Crystal  Symmetry  Functional  Result
Sc3Zn2In3  P-62m  r²SCAN  absorption of a small sphere in water (400 to 700 nm) 17 μm²/μm³; absorption of a small sphere in water (700 to 1350 nm) 5.1 μm²/μm³
Eu₃P₆O₆N₈  P-3  r²SCAN  mean Bader basin volume (Eu) 18.6 Å³; mean Bader basin volume (P) 3.2 Å³; mean Bader basin volume (O) 14.5 Å³; mean Bader basin volume (N) 14.5 Å³
Hf₁₀Sn₇  P-31m  r²SCAN  energy of formation -0.43 eV/atom
Y₃CuSn₂  Pnma  r²SCAN  electrons per atom (filled shells, Sn 5p) 3.3; band centre from the Fermi level (filled shells, Sn 5p) -2.16 eV